Computed values

1. Au2Ag3 [C2/m, monoclinic], (001) slab, 4.5 Å slab: MS1 work function 4.42 eV
2. B1 PuTe, (110) slab, 4.3 Å slab: DFT-r2SCAN work function 3.17 eV
3. Au2SnSb2 [R-3m, rhombohedral], (10-11) slab, 10.6 Å slab: r²SCAN+D3(BJ) work function 4.66 eV
4. TaSeTe [P3m1], sheet, 1 layer: HISS (remark: doubtful) work function 4.81 eV
5. Ni3Bi2Te2 [C2/m, monoclinic], (110) slab, 11.3 Å slab: DFT-r2SCAN work function 4.44 eV
6. Ni8N [Fm-3m, cubic], (111) slab, 16.4 Å slab: optPBE-vdW work function 5.38 eV
7. MgTiTa [P4/nmm], (110) surface, 4.6 Å film: DFT-PBEsol work function 4.09 eV
8. Ti7Sn4 [R-3m], (10-11) surface, 9.5 Å film: DFT-PBEsol work function 3.84 eV